Simulation summary

Task: estimate the r2SCAN+rVV10 result for BaMnBiF (P4/nmm).
Answer: volume 25.1 Å3/atom

Q: What does r2SCAN+rVV10 with HSE06 band edges give for aluminum incorporated on the zinc sublattice (Al$_\text{Zn}$) in tetragonal MgCdZn$_{2}$Te$_{4}$ (I$\bar{4}$2m, no. 121) (under the most favorable growth conditions for the defect)?
A: The charge-state +1 formation energy (E$_{F}$ at the VB maximum) is -1.04 eV, the charge-state 0 formation energy (E$_{F}$ at the VB maximum) is 1.18 eV and the charge-state -1 formation energy (E$_{F}$ at the VB maximum) is 3.44 eV.

Task: estimate the r²SCAN result for a neutral S vacancy in pyrite-type NiS2 (Pa-3) (S-rich).
Answer: E$_{f}$ (unrelaxed) 2.11 eV and change in net magnetic moment 0.0 μ_B

Task: estimate the r2SCAN with HSE06 band edges result for O vacancy in SrIn2O4 (Pnma) (site 4c at 0.48 0.25 0.28) (remark: further charges may be stable).
Answer: number of unpaired electrons (q = +2) 0.00, number of unpaired electrons (q = +1) 1 and number of unpaired electrons (q = 0) 0.00

Q: What does HSE06 give for aluminum incorporated on the magnesium sublattice (Al$_\text{Mg}$) in tetragonal Mg$_{2}$TiO$_{4}$ (P4$_{1}$22, no. 91) (4a site at (0, 0.25, 0)) (remark: further charges may be stable)?
A: The ε(1+/0) − E$_{v}$ is 4.27 eV and the donor ionization energy (1+/0) is 0.96 eV.

Q: What does HSE06 give for Al on Zr's site next to Mg on Hf's site in HfZrO4 (Pc) (an ordered alloy) (remark: the host may rearrange around Al_Zr–Mg_Hf(0); Al_Zr–Mg_Hf can rearrange into a lower defect; the host may rearrange around Al_Zr(+1); the host may rearrange around Mg_Hf(+1); a lower state of Mg_Hf(+1) may be missing)?
A: The complex binding energy (Fermi level at the host's own trapped hole's level, positive means attraction) is 0.71 eV.

Q: What does r²SCAN give for the (10$\bar{1}$) face of monoclinic Na$_{3}$AlH$_{6}$ (P2$_{1}$/c, no. 14) (terminated by H over H, from the bulk band edges)?
A: The conduction band minimum below the vacuum level is 1.48 eV.

Task: estimate the r2SCAN with HSE06 band edges result for antimony incorporated on the silicon sublattice (Sb$_\text{Si}$) in triclinic Fe$_{3}$Al$_{2}$Si$_{3}$ (P$\bar{1}$, no. 2) (lattice site 2i, frac. coords [0.46, 0.59, 0.65]).
Answer: ZPL position for electron capture by a center of charge +1 0.58 eV, relaxation energy for electron capture in charge state +1 0.10 eV, E$_{em}$ (radiative e⁻ capture, initial charge +1) 0.48 eV and photoluminescence linewidth at room temperature for recombination of a conduction-band electron with the defect in charge state +1 0.17 eV